the H-decorated C_O defect in the near-interface region of a-Al2O3 on bixbyite In2O3(001) (6.2 Å into the bixbyite In2O3 from interface 1) was studied in HSE06 (remark: one site in one model; a nearby site is lower; a lower state of another sort isn't counted; includes a wider rearrangement of the stack; an unsure charge correction; not checked against measurements), where its H binding energy at fixed charge state q = +4 (free-atom reference, positive = bound) equals 1.78 eV.
Within r2SCAN, a Si vacancy with added H near the interface of HfO2/SiO2 on Si0.75Ge0.25(001) strained to Si (3.1 Å into the Si0.75Ge0.25 from interface 1, the upper (001) face of Si0.75Ge0.25 against SiO2) (remark: one site in one model; not checked against measurements) is found to have a H binding energy at fixed charge state q = +1 (free-atom reference, positive = bound) of 3.17 eV, a H binding energy at fixed charge state q = 0 (free-atom reference, positive = bound) of 3.24 eV and an energy released on binding a free H atom when E_F lies at the top of the Si0.75Ge0.25 valence band of 3.24 eV.
Within HSE06, an N vacancy with added H near the interface of Si3N4 on the polar faces of Al0.25Ga0.75N (1.4 Å into the amorphous Si3N4 from interface 2, the N face, (000-1), of Al0.25Ga0.75N against Si3N4) (remark: one site in one model; not checked against measurements) is found to have a H binding energy at fixed charge state q = +1 (free-atom reference, positive = bound) of 0.80 eV, a H binding energy at fixed charge state q = 0 (free-atom reference, positive = bound) of 3.63 eV and a hydrogen binding energy referenced to the isolated atom in the n-type limit (Fermi energy at the CBM of Al0.25Ga0.75N, positive if favorable) of 2.32 eV.
P on Si's site with added H near the interface of pseudomorphic Si0.5Ge0.5 on Si(001) (3.4 Å into the Si from interface 1) was studied in r2SCAN (remark: one site in one model; not checked against measurements), where its H binding energy at fixed charge state q = +1 (free-atom reference, positive = bound) equals 0.78 eV.
Within r2SCAN, Au on Si's site with added H near the interface of SiO2 on Si0.75Ge0.25(001) strained to Si (3.6 Å into the Si0.75Ge0.25 from interface 1) (remark: one site in one model; not checked against measurements) is found to have a hydrogen binding energy referenced to the isolated atom in the n-type limit (Fermi energy at the CBM of Si0.75Ge0.25, positive if favorable) of 2.00 eV.
V_O+H near the a-Al2O3/SnO(001) interface (1.1 Å into the amorphous Al2O3 from interface 1) was studied in HISS (remark: one site in one model; a nearby site is lower; a lower state of another sort isn't counted; not checked against measurements), where its H binding energy at fixed charge state q = +1 (free-atom reference, positive = bound) equals 4.02 eV, its energy released on binding a free H atom when E_F lies at the top of the SnO valence band equals 3.42 eV, its E_b vs. free H atom (E_F = E_v + E_g/2 in SnO, > 0 if bound) equals 3.22 eV and its hydrogen binding energy referenced to the isolated atom in the n-type limit (Fermi energy at the CBM of SnO, positive if favorable) equals 3.02 eV.
C on Ga's site with added H near the interface of Al2O3 on GaN(0001) (5.9 Å into the GaN from interface 1, the Ga face, (0001), of GaN against Al2O3) was studied in HSE06 (remark: one site in one model; the passivant doesn't stay bonded at the defect; not checked against measurements), where its H binding energy at fixed charge state q = +2 (free-atom reference, positive = bound) equals 4.45 eV, its H binding energy at fixed charge state q = +1 (free-atom reference, positive = bound) equals 2.40 eV, its energy released on binding a free H atom when E_F lies at the top of the GaN valence band equals 4.45 eV and its E_b vs. free H atom (E_F = E_v + E_g/2 in GaN, > 0 if bound) equals 3.03 eV.
oxygen vacancy with incorporated hydrogen near the interface between amorphous HfO2 and the amorphous SiO2 beneath it (2.7 Å into the amorphous HfO2 from interface 1) was studied in r2SCAN (remark: one site in one model; includes a wider rearrangement of the stack; a lower structure may be missing; the passivant doesn't stay bonded at the defect; not checked against measurements), where its H binding energy at fixed charge state q = +2 (free-atom reference, positive = bound) equals 1.02 eV.